Computed values

Formula & Space group & Functional & Resistivity times mean free path along worst axis [×10⁻¹⁶ Ω m²] \\
\hline
Ca2Rh4AuSb3 & P-4m2, #115 & DFT-r2SCAN & 22.3 \\
BaPdAuGa2 & P4/nmm, #129 & DFT-r2SCAN & 40.2 \\
Ca2MgZn4Ge3 & P-4m2, #115 & DFT-r2SCAN & 118 \\
Ca3RhZn & Pmmn, #59 & DFT-r2SCAN & 31.9 \\
Ba3Ag4Al7 & C2/m, #12 & DFT-r2SCAN & 46.9 \\
Ta2Pd5Pt5 & C2/m & DFT-r2SCAN & 24.2 \\
Pr2AlGe6 & C2/m & DFT-r2SCAN & 68.0 \\
Ca3Mg2Al4 & C2/m, #12 & DFT-r2SCAN & 34.6 \\